Calculated properties

Calculations on W substituting for Si (WSi) in 3C-silicon carbide (space group F-43m, cubic) (defect charge +1, spin moment 1 μ$_B$, 1×10²⁰ defects per cm³, phonon-electron scattering not included) with HSE06 (partly with r2SCAN force constants) + T-matrix and Boltzmann transport (remark: the same calculation in r2SCAN missed its lab check on dopants that give free carriers; the defect's scattering is probably a little low; leaves out scattering by the defect's spin or reorientation; from a small supercell, whose images affect the defect strongly; the force constants are rough) yield a lattice thermal conductivity at 300 K (free paths limited by boundaries to 20 nm) of 29.4 W/(m K), a lattice thermal conductivity at 300 K (free paths limited by boundaries to 100 nm) of 60.3 W/(m K) and a lattice thermal conductivity at 300 K (free paths limited by boundaries to 1000 nm) of 87.7 W/(m K). Calculations on a Zn substitutional (ZnC) in cubic diamond (carbon) (neutral defect with 2 unpaired electrons, concentration 1 × 10²⁰ cm⁻³) with r2SCAN + T-matrix and Boltzmann transport (remark: this method missed its lab check; leaves out scattering by the defect's spin or reorientation; rough, as its spin state depends on the k-points) yield a lattice thermal conductivity at 300 K (with only the defect's mass change) of 630 W/(m K) and a lattice thermal conductivity at 300 K (with only the defect's force-constant change) of 330 W/(m K). With r2SCAN + T-matrix and Boltzmann transport, we obtain for Ni substituting for Al (NiAl) in w-aluminum nitride (orientation-averaged, defect charge -1, spin moment 2 μ$_B$, concentration 1·10²⁰ cm⁻³, neglecting scattering by free electrons and holes) (remark: this method missed its lab check on dopants that give free carriers; leaves out scattering by the defect's spin or reorientation) a lattice thermal conductivity at 300 K (with only the defect's mass change) of 220 W/(m K). With r2SCAN + T-matrix and Boltzmann transport, we obtain for vanadium substituting for In in indium gallium zinc oxide (ZnInGaO$_4$) (space group R3m, rhombohedral) (ordered model, q = +1, 1 unpaired electron(s), no phonon–free-carrier scattering, 1×10²⁰ cm⁻³ defects, direction-averaged) (remark: this method missed its lab check on dopants that give free carriers; the defect's scattering is probably a little low; leaves out scattering by the defect's spin or reorientation; the change in the bonds probably reaches beyond the atoms calculated; the real, disordered material conducts heat much less well) a lattice thermal conductivity at 300 K (free paths limited by boundaries to 20 nm) of 5.09 W/(m K), a lattice thermal conductivity at 300 K (free paths limited by boundaries to 100 nm) of 8.59 W/(m K) and a lattice thermal conductivity at 300 K (free paths limited by boundaries to 1000 nm) of 14.1 W/(m K). With r2SCAN + T-matrix and Boltzmann transport, we obtain for interstitial F ($\mathrm{F_{i}}$) in alpha-gallium(III) oxide (space group R-3c, rhombohedral) (direction-averaged, q = -1, n$_{def}$ = 1e20 cm⁻³, carrier-phonon scattering not included) (remark: this method missed its lab check on dopants that give free carriers; the defect's scattering is probably a little low) a lattice thermal conductivity at 300 K (with only the defect's force-constant change, as if it had no mass) of 15.4 W/(m K). Calculations on interstitial Cr in BN (space group F-43m) (neutral, 1e20 defects/cm³) with PBEsol (partly with r2SCAN force constants) + T-matrix and Boltzmann transport (remark: the same calculation in r2SCAN missed its lab check; may not be converged in the phonon mesh; from a small supercell, whose images affect the defect strongly; rough, as a distortion around the defect is nearly unstable) yield a lattice thermal conductivity at 300 K (with only the defect's force-constant change, as if it had no mass) of 199 W/(m K). With HSE06 (partly with r2SCAN force constants) + T-matrix and Boltzmann transport, we obtain for Cl on O's site in rutile SnO2 (space group P42/mnm) (charge +1, no free-carrier scattering, 1e20 defects/cm³, averaged over directions) (remark: the same calculation in r2SCAN missed its lab check on dopants that give free carriers; the defect's scattering is probably a little low; rough, as an atom is too loosely held to be harmonic) a lattice thermal conductivity at 300 K (with only the defect's force-constant change) of 37.4 W/(m K). Calculations on As substituting for Si (AsSi) in β-silicon nitride (space group P6$_3$/m, hexagonal) (defect charge -3, off-center As resembling an interstitial next to a vacancy, scattering by free carriers excluded, 1e20 defects per cm³, mean over crystal directions) with PBEsol (partly with r2SCAN force constants) + T-matrix and Boltzmann transport (remark: the same calculation in r2SCAN missed its lab check on dopants that give free carriers; this method makes the pure crystal's conductivity far too high) yield a lattice thermal conductivity at 300 K (with only the defect's mass change) of 100 W/(m K). Calculations on As substituting for N (AsN) in hexagonal indium nitride (defect charge q = 0, n$_{def}$ = 1 × 10^20 cm^-3, orientation-averaged) with HSE06 (partly with r2SCAN force constants) + T-matrix and Boltzmann transport (remark: the same calculation in r2SCAN missed its lab check) yield a lattice thermal conductivity at 300 K (with only the defect's mass change) of 107 W/(m K) and a lattice thermal conductivity at 300 K (with only the defect's force-constant change) of 71.2 W/(m K). With PBEsol (partly with r2SCAN force constants) + T-matrix and Boltzmann transport, we obtain for H on P's site in zinc-blende BP (space group F-43m) (charge -1, 1 unpaired electron, H relaxed off the site, no free-carrier scattering) (remark: the same calculation in r2SCAN missed its lab check on dopants that give free carriers; leaves out scattering by the defect's spin or reorientation; rough, as it's largely extrapolated to long waves; from a small supercell, whose images affect the defect strongly) a lattice thermal conductivity at 300 K (1e21 defects/cm³) of 37.5 W/(m K). Calculations on B substituting for Se (BSe) in zinc-blende ZnSe (1 × 10^20 defects per cm^3, each with charge -1 and 2 unpaired electrons, no phonon scattering by free carriers) with PBEsol (partly with r2SCAN force constants) + T-matrix and Boltzmann transport (remark: the same calculation in r2SCAN missed its lab check on dopants that give free carriers; the defect's scattering is probably a little low; leaves out scattering by the defect's spin or reorientation; from a small supercell, whose images affect the defect strongly) yield a lattice thermal conductivity at 300 K (with only the defect's force-constant change) of 14.1 W/(m K). Calculations on Pt substituting for Al (PtAl) in sapphire (aluminum oxide) (defect charge -3, with off-site relaxation of Pt, no phonon scattering by electrons or holes, mean over crystal directions) with PBEsol (partly with r2SCAN force constants) + T-matrix and Boltzmann transport (remark: the same calculation in r2SCAN missed its lab check on dopants that give free carriers; the defect's scattering is probably a little low; may not be converged in the phonon mesh) yield a lattice thermal conductivity at 300 K (1e17 defects/cm³) of 36.4 W/(m K), a lattice thermal conductivity at 300 K (1e18 defects/cm³) of 35.8 W/(m K), a lattice thermal conductivity at 300 K (1e19 defects/cm³) of 31.6 W/(m K) and a lattice thermal conductivity at 300 K (1e20 defects/cm³) of 18.6 W/(m K). Calculations on Na substituting for Ga (NaGa) in cubic gallium antimonide (q = -2, Na relaxed into a vacancy–Na_i-like complex, phonon–electron scattering omitted, n$_{def}$ = 1 × 10^20 cm^-3) with PBEsol (partly with r2SCAN force constants) + T-matrix and Boltzmann transport (remark: the same calculation in r2SCAN missed its lab check on dopants that give free carriers; from a small supercell, whose images affect the defect strongly; the host's gap nearly or wholly closes in this functional) yield a lattice thermal conductivity at 300 K (with only the defect's mass change) of 27.0 W/(m K). Calculations on C substituting for Al (CAl) in aluminum antimonide (AlSb) (space group F-43m, cubic) (q = -1, n$_{def}$ = 1 × 10²⁰ cm⁻³, no scattering by free carriers) with PBEsol (partly with r2SCAN force constants) + T-matrix and Boltzmann transport (remark: the same calculation in r2SCAN missed its lab check on dopants that give free carriers; the defect's scattering is probably a little low; from a small supercell, whose images affect the defect strongly) yield a lattice thermal conductivity at 300 K (free paths limited by boundaries to 20 nm) of 4.19 W/(m K), a lattice thermal conductivity at 300 K (free paths limited by boundaries to 100 nm) of 8.90 W/(m K) and a lattice thermal conductivity at 300 K (free paths limited by boundaries to 1000 nm) of 16.6 W/(m K). With PBEsol (partly with r2SCAN force constants) + T-matrix and Boltzmann transport, we obtain for interstitial Si ($\mathrm{Si_{i}}$) in bixbyite indium(III) oxide (q = +4, without phonon-carrier scattering) (remark: the same calculation in r2SCAN missed its lab check on dopants that give free carriers; the defect's scattering is probably a little low; rough, as it's largely extrapolated to long waves) a lattice thermal conductivity at 300 K (1e21 defects/cm³) of 3.93 W/(m K).